Simulation summary

TaNb5Mo6 [C2/m], Hf substituting for Nb (site 3 of 3), 1 in 10 by SG4 -> density of electronic states g(E) within roughly 0.4 eV on either side of the Fermi level 0.807 states/eV per atom
Pd3Au4Cu [C2/m], neutral Au vacancy (next to 4 Au, 3 Cu and 5 Pd), 32-atom cell by r2SCAN+SOC (remark: doubtful: the average over energy may be far from the value at the Fermi level itself, and can even change the other way) -> density of electronic states g(E) within roughly 0.4 eV on either side of the Fermi level 0.553 states/eV per atom
tetragonal Ti3HfN4 [I4/mmm], B-on-N substitution (next to 1 Hf and 5 Ti), 1 in every 16 substituted by DFT (r2SCAN) -> density of electronic states g(E) within roughly 0.4 eV on either side of the Fermi level 0.388 states/eV per atom
tetragonal NbHf2CN2 [I4mm], Zr-on-Hf substitution (next to 4 C and 2 N), 1 in every 10 substituted by hybrid DFT (HSE06) -> density of electronic states g(E) within roughly 0.4 eV on either side of the Fermi level 0.256 states/eV per atom
trigonal SnZrS3Te [P3m1], neutral S vacancy (site 2 of 3), supercell size: 24 atoms by DFT (LDA) -> density of electronic states g(E) within roughly 0.4 eV on either side of the Fermi level 0.195 states/eV per atom
monoclinic Si5C [P2/m] by SG4 -> density of electronic states g(E) within roughly 0.4 eV on either side of the Fermi level 0.130 states/eV per atom
tetragonal IrUSi3 [I4mm] by hybrid DFT (HSE06) -> density of electronic states g(E) within roughly 0.4 eV on either side of the Fermi level 0.336 states/eV per atom, DOS spin polarization near EF 20.44 %, max. atomic spin moment ms 2.151 Bohr magnetons
trigonal Nb3Ti3Ge2Si [P31m], neutral Nb antisite on the Ti site, supercell size: 27 atoms by hybrid DFT (HSE06) -> density of electronic states g(E) within roughly 0.4 eV on either side of the Fermi level 0.613 states/eV per atom
hexagonal ZnTi4N3 [P6_3/mmc], Bi-on-Ti substitution (6-fold site), Bi doping level: 12.5% by hybrid DFT (HSE06) -> density of electronic states g(E) within roughly 0.4 eV on either side of the Fermi level 0.312 states/eV per atom
tetragonal Pt12NbTi3 [P4/mmm], neutral interstitial He, supercell size: 32 atoms by DFT (r2SCAN) -> density of electronic states g(E) within roughly 0.4 eV on either side of the Fermi level 0.815 states/eV per atom
orthorhombic Zn4Pt4Sr3 [Immm], neutral Zn antisite on the Pt site (3-fold site), supercell size: 33 atoms by AM05 -> density of electronic states g(E) within roughly 0.4 eV on either side of the Fermi level 0.367 states/eV per atom
monoclinic Al5Ag6 [Cm] by r2SCAN+SOC -> density of electronic states g(E) within roughly 0.4 eV on either side of the Fermi level 0.301 states/eV per atom